RPBE//r2SCAN+rVV10 gives the etch step (*NH)2(*O)SiF + H(g) → (*NH)2SiHF + *O• (H• breaking the Si-O back bond, from the Si side; NH in place of two of the site's O neighbours) on α-cristobalite SiO₂(101) surface with 4.9 single silanols/nm² (1.63 nm² cell) (remark: not checked against measurements) an initial-state adsorption energy Ead (negative for binding) of 0.04 eV and an E_rxn (product minus isolated reactants) of 1.91 eV.